DFT results

Q: What does PBEsol ΔSCF on r²SCAN+rVV10 geometries give for a Cl atom (bonded to Ta, and to Si of the surface; one of 2 alike) of intact adsorbed TaCl5 on clean Si(100)-p(2×2) surface with asymmetric dimers (surface concentration Γ = 0.85 nm⁻²) (remark: not checked against measurements; partly dissociated, with a bond stretched by over 18%; at best metastable, as a reacted form is lower)?
A: The Cl 2p3/2 XPS peak shift on the binding-energy scale (zero at Cl bonded to Ta in gas-phase TaCl5, with its heavy neighbor 2.27 Å away) is -1.87 eV.

Q: What does optB88-vdW//rev-vdW-DF2 give for the surface reaction MoO(NH3)Cl4(ads) → MoOCl4(ads) + NH3(ads) on Mo/N-terminated β-Mo2N(001) (remark: the same calculation in rev-vdW-DF2 missed its lab check; only an estimate, as no saddle converged; further bonds break past the saddle)?
A: The activation energy from the adsorbed reactant is 0.46 eV.

Q: What does r²SCAN-D4//ωB97X-D3(BJ) give for the gas-phase electron-impact dissociative ionization GeCl(NH2)2 + e⁻ → Cl⁺ + Ge(NH2)2 + 2e⁻ (remark: not checked against measurements)?
A: The thermodynamic energy threshold E_thr at 0 K is 15.25 eV.

Q: What does r2SCAN give for one hydrogen atom introduced into the amorphous Ir45Ta55 structure (energetically most favourable site in one cell, with tantalum neighbours 1.90, 1.94, 1.97 and 2.29 Å away, ZPVE omitted) (remark: this method missed its lab check on diffusion barriers; a learned potential made the glass)?
A: The dissolution energy per atom from gaseous H2 at the most stable site is -0.37 eV.

Q: What does r2SCAN give for substitutional iridium on the copper site in khatyrkite (copper dialuminide) (remark: not checked against measurements)?
A: The lowest eigenvalue of the elastic dipole tensor (positive for lattice expansion) is 3.0 eV, the intermediate eigenvalue of the elastic dipole tensor (positive for lattice expansion) is 3.0 eV and the elastic dipole tensor, max. principal value (> 0 for expansion) is 3.3 eV.

Task: estimate the HSE06 on r²SCAN geometries result for an O atom (neighbours Zn at 1.95 Å (which has 4 O), Zn at 2.02 Å (5 O), Zn at 2.11 Å (3 O), In at 2.36 Å (6 O); 3.53 Å from the defect) at an O vacancy holding one H (charge 0; as H on metal; the missing O was bonded to 1 Ga and 2 Zn; nearest metals Ga at 1.8 Å, Zn at 2.1 Å, Zn at 2.7 Å, Zn at 2.8 Å and Zn at 3.7 Å) in amorphous In-Ga-Zn oxide (In:Ga:Zn = 1:1:2) (remark: not checked against measurements; a learned potential made the glass; it may ionize in a larger cell; this form is never the stable one in HSE06).
Answer: ¹⁷O isotropic hyperfine coupling constant -109 MHz, ¹⁷O hyperfine principal value (smallest in magnitude) -98.0 MHz, intermediate-magnitude principal component of the oxygen-17 hyperfine interaction -99.0 MHz and largest-magnitude principal component of the oxygen-17 hyperfine interaction -130 MHz

Q: What does LDA give for rutile TiO2 with 2 Al for Ti and 1 O vacancy in 8 formula units (lowest arrangement found, (001) film at -1% biaxial strain, space group Cm, the ideal rutile cell's axes a ≤ b) (remark: the same calculation in r2SCAN+rVV10 missed its lab check; r2SCAN+rVV10 missed a lab check of how strain shifts anatase's soft mode; undoped rutile TiO2 comes out much too soft)?
A: The polar soft-mode frequency ωSM along a is 119 1/cm, the soft-mode frequency (E ∥ b) is 119 1/cm, the soft-mode wavenumber along c is 153 1/cm, the ratio of the soft-mode dielectric strength to the ionic permittivity along a is 0.11, the soft-mode fraction of the ionic dielectric constant along b is 0.11 and the relative weight of the soft mode in the phonon part of the permittivity (E ∥ c) is 0.54.

Q: What does RPBE//rev-vdW-DF2 give for the reaction Zn(N(CH3)2)(C2H5)* → Zn(C2H5)* + N(CH3)2* on Mo(110) (remark: this method puts whole depositions too far uphill)?
A: The reaction energy for separately adsorbed reactants and products is -0.43 eV.